Simulation summary

With B2GP-PLYP-D3(BJ)//ωB97X-D3(BJ), we obtain for the gas-phase dissociative ionization e⁻ + MoO2H → MoO2⁺ + H + 2 e⁻ (remark: not checked against measurements; spin-contaminated) a thermochemical threshold energy at 0 K of 11.62 eV. With ωB97M-V//ωB97X-D3(BJ), we obtain for the gas-phase dissociative ionization e⁻ + MoO2Me → Mo(O)Me + O⁺ + 2 e⁻ (remark: not checked against measurements) a thermochemical threshold energy at 0 K of 20.15 eV. With CCSD(T)//ωB97X-D3(BJ), we obtain for the gas-phase dissociative electron attachment e⁻ + SiH(NHtBu) → Si(NHtBu)⁻ + H (remark: not checked against measurements; a ground state's spin is unsure) a thermochemical threshold energy at 0 K of 3.14 eV. With PBE0-D3(BJ)//ωB97X-D3(BJ), we obtain for the gas-phase dissociative electron attachment e⁻ + SnMe(NMe2)3 → Sn(NMe2)3 + CH3⁻ (remark: not checked against measurements) a thermochemical threshold energy at 0 K of 2.59 eV. Calculations on the formation of the CI3⁺/H⁻ ion pair in electron collisions with free CHI3 molecules with CCSD(T)//ωB97X-D3(BJ) (remark: not checked against measurements) yield a thermochemical threshold energy at 0 K of 10.59 eV. With ωB97M-V//ωB97X-D3(BJ), we obtain for the Cl-loss channel forming SiF3⁻ in DEA to gaseous SiF3Cl (remark: not checked against measurements) a thermochemical threshold energy at 0 K of 2.56 eV. With B2GP-PLYP-D3(BJ)//ωB97X-D3(BJ), we obtain for the formation of the AsF⁺/H⁻ ion pair in electron collisions with free AsHF molecules (remark: not checked against measurements) a thermochemical threshold energy at 0 K of 11.48 eV. Calculations on the gas-phase dissociative ionization e⁻ + AlMe3(NHMe2) → AlMe3 + HNMe2⁺ + 2 e⁻ with CCSD(T)//ωB97X-D3(BJ) (remark: not checked against measurements) yield a thermochemical threshold energy at 0 K of 9.52 eV.